Computed values

DFT (r2SCAN) run on Ni4 Si4 Ti1 Zr2 in Imm2, orthorhombic finished: formation energy = -0.88 eV per atom
TM run on ScAgNiGa in P-3m1 (remark: doubtful: it includes the strain energy of another functional's geometry) finished: energy relative to the P63mc structure = 8.67 meV/atom
PET-OMat-S (machine-learned potential) run on Ge3 S2 Se3 Sn2 in R3m, rhombohedral finished: lowest optical phonon at the zone centre (negative if imaginary) = 36.10 cm⁻¹
DFT (PBEsol) run on PdAgZnAl in F-43m finished: formation energy = -0.42 eV per atom
MACE-MPA-0 (machine-learned potential) run on C2 Ti1 V2 in Immm, orthorhombic finished: shear modulus (Hill average) = 124.4 GPa, Young's modulus (Hill average) = 308.2 GPa, Poisson's ratio (Hill average) = 0.239, longitudinal speed of sound in a polycrystal = 8.359 km/s, transverse speed of sound in a polycrystal = 4.895 km/s, elastic Debye temperature = 724.0 K
DFT (PBEsol) run on Bi2 O1 S1 Sr5 in P4/mmm, tetragonal finished: calculated band gap = 0.79 eV
DFT (PBEsol) run on NiAgF4 in C2/m, on the lattice of PdAgF4 finished: net magnetic moment = 0.17 μB per atom
SevenNet-0 (machine-learned potential) run on Ga4Al3N3As4 in Imm2 finished: bulk modulus = 76 GPa
hybrid DFT (HSE06) run on Pb2 S1 Te1 in R3m, rhombohedral, R3m ordering, 38% unlike pairs finished: calculated band gap = 0.92 eV
DFT (r2SCAN) run on keatite (silica) in P4_32_12, tetragonal, sheared by +2.4% between the [001] and [110] axes (remark: doubtful) finished: hole mass (harmonic mean over directions) = 3.313 m_e
DFT (PBEsol) run on Al5 Cu3 Pt2 in P4/mmm, tetragonal finished: density of states within about 0.2 eV of the Fermi level = 0.271 states/eV per atom
vdW-DF2 run on Hf3Nb3Pt2 in Pmm2, -4.5% uniaxial strain along [010] finished: density of states within about 0.2 eV of the Fermi level = 0.736 states/eV per atom, energy relative to the unstrained cell = 34.48 meV/atom, uniaxial stress, positive in tension = -12.79 GPa